Simulation summary

Compound; Space group; Method; Result
Ti2NiPd6; Fmmm; DFT-r2SCAN; worst-axis resistivity scaling figure of merit ρ0 × λ 23.3 ×10⁻¹⁶ Ω m²
Y4Ni2AlGe4; C2/m; DFT-r2SCAN; worst-axis resistivity scaling figure of merit ρ0 × λ 38.1 ×10⁻¹⁶ Ω m²
Zr3Cu4Sn6; I4/mmm; DFT-r2SCAN; worst-axis resistivity scaling figure of merit ρ0 × λ 58.1 ×10⁻¹⁶ Ω m²
SrZn2AlGe; Imm2; DFT-r2SCAN; worst-axis resistivity scaling figure of merit ρ0 × λ 55.4 ×10⁻¹⁶ Ω m²
La2PtGa5; Cmcm; DFT-r2SCAN; worst-axis resistivity scaling figure of merit ρ0 × λ 37.6 ×10⁻¹⁶ Ω m²
Sr8MgGa2; C2/m; DFT-r2SCAN; "worst-axis resistivity scaling figure of merit ρ0 × λ 75.0 ×10⁻¹⁶ Ω m²; charge-current spin polarization Pj 87 %"
Ni5Ge; Cmme; DFT-r2SCAN; worst-axis resistivity scaling figure of merit ρ0 × λ 24.3 ×10⁻¹⁶ Ω m²
Ag2Zn9Al; P4/mmm; DFT-r2SCAN; worst-axis resistivity scaling figure of merit ρ0 × λ 11.4 ×10⁻¹⁶ Ω m²